| Crystal | Space group | Case | Functional | Result |
|---|---|---|---|---|
| Al1 Cu3 S4 | I4̄2m | - | DFT-PBEsol | DOS within ~0.2 eV of E_F 0.666 states/eV per atom; Hill-averaged shear modulus G_H 23.55 GPa; Hill Young's modulus E_H 65.14 GPa; elastic tensor component C11 106.3 GPa; elastic tensor component C12 86.85 GPa; elastic tensor component C13 83.08 GPa |
| O2 W1 | Fm3̄m | at 10 GPa | WC | DOS within ~0.2 eV of E_F 1.385 states/eV per atom; mean Fermi speed 2.157 10⁵ m/s |
| C1 Ga1 Hf1 Ti1 | P3̄m1 | - | AM05 | DOS within ~0.2 eV of E_F 0.322 states/eV per atom |
| Co3 Ta4 | P6/mmm | - | DFT-PBEsol | DOS within ~0.2 eV of E_F 0.925 states/eV per atom; Hill-averaged shear modulus G_H 131.8 GPa; Hill Young's modulus E_H 335.6 GPa; elastic tensor component C11 465.8 GPa; elastic tensor component C12 146.4 GPa; elastic tensor component C13 124.4 GPa |
| ordered Ba₀.₅Sr₀.₅Cu | P4/mmm | - | rSCAN | DOS within ~0.2 eV of E_F 0.772 states/eV per atom; mean Fermi speed 4.616 10⁵ m/s |
| C1 Ga1 V2 | P6₃/mmc | +1.5% biaxial strain in the (0001) plane | DFT-PBEsol | DOS within ~0.2 eV of E_F 0.557 states/eV per atom; ΔE vs. the undeformed cell 5.374 meV atom⁻¹; average in-plane stress (tensile positive) 4.947 GPa |
| Al4 Pt1 Rh2 | Cmmm | - | DFT-r2SCAN | DOS within ~0.2 eV of E_F 0.308 states/eV per atom |
| MnP-type PdSi | Pnma | -3.6% uniaxial strain along [001], other dimensions held | LAK | DOS within ~0.2 eV of E_F 0.260 states/eV per atom |
| Nb1 Ti1 V1 W1 | F4̄3m | +1.5% biaxial strain in the (001) plane | r2SCAN+rVV10 | DOS within ~0.2 eV of E_F 1.607 states/eV per atom; mean Fermi speed 3.819 10⁵ m/s; ΔE vs. the undeformed cell 5.571 meV atom⁻¹; average in-plane stress (tensile positive) 3.722 GPa |
| B19 WIr | Pmma | +1.6% biaxial strain in the (001) plane | DFT (LDA) | DOS within ~0.2 eV of E_F 0.600 states/eV per atom; mean Fermi speed 5.978 10⁵ m/s; ΔE vs. the undeformed cell 16.83 meV atom⁻¹; average in-plane stress (tensile positive) 11.62 GPa |
| C2 Si2 Ti1 W3 | P3m1 | - | DFT-PBEsol | DOS within ~0.2 eV of E_F 0.456 states/eV per atom; Hill-averaged shear modulus G_H 109.6 GPa; Hill Young's modulus E_H 285.1 GPa; elastic tensor component C11 334.9 GPa; elastic tensor component C12 151.9 GPa; elastic tensor component C13 209.5 GPa |
| Ge3 Rh1 Y1 | I4mm | - | DFT-PBEsol | DOS within ~0.2 eV of E_F 0.294 states/eV per atom; Hill-averaged shear modulus G_H 39.41 GPa; Hill Young's modulus E_H 105.8 GPa; elastic tensor component C11 170.0 GPa; elastic tensor component C12 75.79 GPa; elastic tensor component C13 86.09 GPa |
| C2 In1 Sn1 Y6 | Fm3̄m | on the lattice of Y6SnGeC2 | DFT-r2SCAN | DOS within ~0.2 eV of E_F 0.287 states/eV per atom |
| Al3 La4 Ni1 | Pmm2 | - | DFT-HSE06 | DOS within ~0.2 eV of E_F 0.751 states/eV per atom |
| Mn1 Sn1 | P2₁3 | on the lattice of MnGe | HISS | DOS within ~0.2 eV of E_F 0.458 states/eV per atom; electron spin polarization in an energy window around E_F -30.69 %; largest single-site spin moment (m_max) 4.026 μB |
| CuGeSbTe | R3m | +3.6% shear strain between [0001] and [11-20] | TASK | DOS within ~0.2 eV of E_F 0.133 states/eV per atom |
| LaYS2 | P4/mmm | - | rev-vdW-DF2 | DOS within ~0.2 eV of E_F 0.551 states/eV per atom; mean Fermi speed 6.699 10⁵ m/s |
| As1 Er1 O1 Zn1 | R3̄m | - | PBEsol+SOC | DOS within ~0.2 eV of E_F 1.527 states/eV per atom; largest single-site spin moment (m_max) 2.527 μB; maximum on-site orbital magnetic moment (absolute value) 3.146 μB |
| Au2 Sb1 Si1 | R3̄m | on the lattice of Au2GeSb | optB88-vdW | DOS within ~0.2 eV of E_F 0.439 states/eV per atom; mean Fermi speed 9.999 10⁵ m/s |
| In1 Sb1 V6 | Pm3̄ | - | DFT-r2SCAN | DOS within ~0.2 eV of E_F 1.420 states/eV per atom |
| ZrPdTe4 | P-3m1 | - | DFT (LDA) | DOS within ~0.2 eV of E_F 0.358 states/eV per atom |
| Ge5 Pb1 | P3m1 | - | DFT-HSE06 | DOS within ~0.2 eV of E_F 0.064 states/eV per atom |
| Au1 Ca1 Ge2 Ni1 | I4̄m2 | - | r2SCAN+rVV10 | DOS within ~0.2 eV of E_F 0.525 states/eV per atom |
| Pt2Au3 | R-3m | +1% biaxial strain in the (0001) plane | DFT-r2SCAN | DOS within ~0.2 eV of E_F 0.443 states/eV per atom; ΔE vs. the undeformed cell 2.744 meV atom⁻¹; average in-plane stress (tensile positive) 2.369 GPa |